crystal & space group & case & method & calculated band gap [eV] \\
\hline
ScInN₂ & P3m1 & (112̄0) face, thickness t = 8.9 Å & r2SCAN & 1.24 \\